Simulation summary

DFT-PBEsol gives the neutral Cu interstitial (Cu(i)) in zinc-blende indium arsenide (F-43m) (32-atom cell) a largest host-atom relaxation distance of 0.044 Å.
DFT-PBEsol gives the neutral Cu interstitial (Cu(i)) in diamond cubic silicon (Fd-3m) (32-atom cell) a largest host-atom relaxation distance of 0.070 Å.
DFT-PBE gives the neutral H interstitial (H(i)) in rutile-type vanadium(II) fluoride (24-atom cell) a largest host-atom relaxation distance of 0.322 Å.
DFT-PBEsol predicts that the neutral H interstitial (H(i)) in β-ZnPd (P4/mmm) (32-atom cell) has a largest host-atom relaxation distance of 0.170 Å.
DFT-PBEsol gives a neutral Co interstitial (Co(i)) in nickel cobalt sulfide (I41/amd) (28-atom cell) a largest host-atom relaxation distance of 0.259 Å.
DFT-PBEsol predicts that the neutral O interstitial (O(i)) in NaCl-type tin selenide (32-atom cell) has a largest host-atom relaxation distance of 0.339 Å.
DFT-PBE predicts that a neutral O monovacancy (V(O)) (site 4 of 6) in Gd3LaO6 (Pm) (30-atom cell) has a largest host-atom relaxation distance of 0.084 Å.
DFT-PBEsol gives a neutral Ga interstitial (Ga(i)) in AlGaIn4N6 (P3m1) (36-atom cell) a largest host-atom relaxation distance of 1.258 Å.
PBE+D3(BJ) predicts that a neutral Ti interstitial (Ti(i)) in 1T-titanium diselenide (27-atom cell) has a largest host-atom relaxation distance of 0.079 Å.
DFT-PBEsol predicts that a neutral Cu interstitial in Li6ZnCl8 (Fm-3m) (30-atom cell) has a largest host-atom relaxation distance of 0.206 Å.
DFT-PBE predicts that a neutral Li interstitial in LuScSbBi (R3m) (28-atom cell) has a largest host-atom relaxation distance of 0.186 Å.
PBE+D3(BJ) predicts that the neutral H interstitial (H(i)) in InAgI4 (P2/m) (24-atom cell) has a largest host-atom relaxation distance of 0.550 Å.
DFT-PBE predicts that a neutral B interstitial in RuGe (Pm-3m) (32-atom cell) has a largest host-atom relaxation distance of 0.429 Å.
DFT-PBE predicts that the neutral O interstitial (O(i)) in GeSi7 (P-4m2) (under -3% of biaxial strain in the (001) plane, 32-atom cell) has a largest host-atom relaxation distance of 0.457 Å.
DFT-PBE predicts that a neutral Hg interstitial in Ba2Pd7Hg3O14 (C2/m) (26-atom cell) has a largest host-atom relaxation distance of 0.192 Å.
DFT-PBEsol gives the neutral C interstitial (C(i)) in Zn4Th (I4/mmm) (under -1.5% of biaxial strain in the (001) plane, 25-atom cell) a largest host-atom relaxation distance of 0.229 Å.
DFT-PBE gives the neutral H interstitial (H(i)) in lanthanum yttrium oxide (P1) (30-atom cell) a largest host-atom relaxation distance of 0.463 Å.
DFT-PBE gives a neutral F interstitial in LiMnF3 (P6322) (30-atom cell) (remark: not the ground state) a largest host-atom relaxation distance of 1.893 Å.
DFT-PBE gives a neutral H interstitial in GeSi2 (C2/m) (36-atom cell) a largest host-atom relaxation distance of 0.438 Å.
DFT-PBE predicts that a neutral N interstitial in MnB2 (P6/mmm) (24-atom cell) (remark: not the ground state) has a largest host-atom relaxation distance of 0.391 Å.
rev-vdW-DF2 predicts that a neutral Te interstitial (Te(i)) in Mo2S2SeTe (P3m1) (24-atom cell) (remark: doubtful: the cells may differ in a second way, such as a distortion that only some of them made, so their differences needn't come from the stated change) has a largest host-atom relaxation distance of 2.845 Å.
DFT-PBEsol predicts that the neutral Li interstitial (Li(i)) in Cd2STe (P3m1) (under -0.75% of biaxial strain in the (0001) plane (on the ordered crystal's own axes), 36-atom cell) has a largest host-atom relaxation distance of 0.163 Å.
DFT-PBEsol predicts that the neutral H interstitial (H(i)) in lithium aluminum disulfide (R3m) (28-atom cell) has a largest host-atom relaxation distance of 0.322 Å.
DFT-PBEsol predicts that the neutral B interstitial (B(i)) in Ni4MgCa (F-43m) (24-atom cell) has a largest host-atom relaxation distance of 0.449 Å.
DFT-r2SCAN predicts that a neutral O interstitial in Hf2TiC3 (P-3m1) (24-atom cell) has a largest host-atom relaxation distance of 0.244 Å.
DFT-PBEsol gives a neutral O monovacancy (V(O)) (site 8 of 8) in SiGeO4 (P1) (24-atom cell) (remark: doubtful) a largest host-atom relaxation distance of 0.708 Å.
DFT (LDA) predicts that a neutral Si interstitial (Si(i)) in NiSi3P4 (I-42m) (32-atom cell) has a largest host-atom relaxation distance of 1.735 Å.
DFT-PBE gives the neutral H interstitial (H(i)) in NbTaO5 (Pm) (28-atom cell) a largest host-atom relaxation distance of 0.036 Å.
DFT-r2SCAN gives a neutral F interstitial in alpha-TeO2 (P41212) (24-atom cell) a largest host-atom relaxation distance of 1.065 Å.
DFT-PBE predicts that a neutral O vacancy (4-fold site) in HfTiZr2O8 (P-42m) (24-atom cell) has a largest host-atom relaxation distance of 0.126 Å.
DFT-PBEsol gives a neutral Ga interstitial (Ga(i)) in Ga3Hf5 (P63/mcm) (32-atom cell) a largest host-atom relaxation distance of 0.257 Å.
PBE+D3(BJ) predicts that a neutral Ga interstitial in Ga4Te2SeS (P3m1) (32-atom cell) has a largest host-atom relaxation distance of 0.267 Å.